Computed values

1. TiVRuSn in F-43m, (110) surface, 8.9 Å film: HSE06 hybrid DFT (remark: doubtful: it includes the strain energy of another functional's geometry) surface energy 2.1 J/m²
2. Fr$_2$Ni$_3$Te$_4$(110) surface in Fmmm, thickness t = 5.7 Å: DFT (PBEsol) surface energy 0.5 J/m²
3. Nb$_4$NiInC$_2$(11-20) surface in P-6m2, thickness t = 7.8 Å: HISS (remark: doubtful: it includes the strain energy of another functional's geometry) surface energy 2.6 J/m²
4. NbSn$_2$(100) surface in I4/mmm, thickness t = 3.6 Å: PET-MAD-S 1.6 (machine-learned potential) surface energy 1.2 J/m²
5. HfV3In2C2 in P3m1, (11-20) surface, 6.1 Å film: HSE06 hybrid DFT (remark: doubtful: it includes the strain energy of another functional's geometry) surface energy 2.1 J/m²
6. MgNiSi in Pnma, (010) surface, 7.9 Å film: TM (remark: doubtful: it includes the strain energy of another functional's geometry) surface energy 1.7 J/m²
7. AgNi$_2$GaF$_8$(100) surface in Cmmm, thickness t = 10.0 Å: DFT (PBEsol) surface energy 0.5 J/m²
8. ullmannite-type IrBiSe(001) surface, thickness t = 9.4 Å: DFT (PBEsol) surface energy 1.0 J/m²
9. TaW$_6$(10-10) surface in R-3, thickness t = 3.4 Å: PET-OMat-S (machine-learned potential) surface energy 3.3 J/m²
10. PtPd$_4$Cu$_4$(100) surface in I4/mmm, thickness t = 8.0 Å: DFT-LDA (remark: doubtful: it includes the strain energy of another functional's geometry) surface energy 2.3 J/m²
11. Tl2ReCl2Br4 in C2/m, (001) surface, 11.8 Å film: r2SCAN meta-GGA (remark: not the ground state) surface energy 0.1 J/m²
12. Sc$_2$AgGa(110) surface in P4/mmm, thickness t = 11.7 Å: SOGGA (remark: doubtful: it includes the strain energy of another functional's geometry) surface energy 1.4 J/m²
13. Ir3ZnGa2 in P4/mmm, (110) surface, 6.4 Å film: DFT (PBEsol) surface energy 1.9 J/m²
14. CaAg$_2$SnS$_4$(100) surface in I-42m, thickness t = 15.3 Å: HSE06 hybrid DFT surface energy 0.6 J/m²
15. Mn$_2$ZnO$_6$(10-11) surface in P-31m, thickness t = 11.9 Å: PET-OMat-S (machine-learned potential) surface energy 0.7 J/m²
16. HfZr$_2$NbN$_4$(11-20) surface in R3m, thickness t = 4.8 Å: TM (remark: doubtful: it includes the strain energy of another functional's geometry) surface energy 3.0 J/m²
17. Nb$_6$CP$_2$(110) surface in C2/m, thickness t = 12.7 Å: SevenNet-l3i5 (machine-learned potential) surface energy 2.4 J/m²
18. In3GaAs4 in P3m1, (11-20) surface, 10.5 Å film: rev-vdW-DF2 (remark: doubtful: it includes the strain energy of another functional's geometry) surface energy 0.5 J/m²
19. KAuC$_2$(110) surface in P4/mmm, thickness t = 6.0 Å: TPSS (remark: doubtful: it includes the strain energy of another functional's geometry) surface energy 0.1 J/m²
20. Sc$_5$CN$_4$(001) surface in I4/m, thickness t = 6.7 Å: TM (remark: doubtful: it includes the strain energy of another functional's geometry) surface energy 1.5 J/m²
21. stishovite (silicon(IV) oxide), (100) surface, thickness t = 4.2 Å: BKS (force field) surface energy 2.9 J/m² [experimental value: SiO2 (phase not stated): mean surface energy = 0.287 J/m²]
22. Y4Zr3O12 in R-3, (10-11) surface, 9.6 Å film: DFT-LDA (remark: doubtful: it includes the strain energy of another functional's geometry) surface energy 1.7 J/m²
23. La$_2$CoSi(11-20) surface in R3m, thickness t = 8.1 Å: DFT-LDA (remark: doubtful: it includes the strain energy of another functional's geometry) surface energy 1.1 J/m²
24. CuGaAl(101) surface in P4/nmm, thickness t = 9.9 Å: PET-OMat-S (machine-learned potential) surface energy 1.0 J/m²
25. Ag$_2$HgGeSe$_4$(100) surface in I-42m, thickness t = 14.7 Å: r2SCAN meta-GGA surface energy 0.4 J/m²
26. HfVO$_4$(001) surface in P2$_1$/c, thickness t = 14.6 Å: CHGNet 0.3.0 (machine-learned potential) surface energy 0.6 J/m²
27. erbium oxyselenide(11-20) surface in P-3m1, thickness t = 3.7 Å: DFT (PBEsol) surface energy 0.9 J/m²
28. Mo3Ru2Ni in P-6m2, (11-20) surface, 6.8 Å film: r2SCAN+rVV10 surface energy 3.0 J/m²
29. ordered Cs$_{0.2}$Rb$_{0.8}$Br(110) surface in I4/mmm, thickness t = 13.9 Å: DFT (PBEsol) surface energy 0.1 J/m²
30. Y$_3$Ge$_2$(101) surface in P4/mbm, thickness t = 3.7 Å: AM05 (remark: doubtful: it includes the strain energy of another functional's geometry) surface energy 1.5 J/m²
31. Ca$_5$PdAg$_4$(101) surface in P4/mmm, thickness t = 3.5 Å: HISS (remark: doubtful: it includes the strain energy of another functional's geometry) surface energy 0.8 J/m²
32. SnSTe(110) surface in Imma, thickness t = 8.3 Å: DFT (PBEsol) surface energy 0.3 J/m²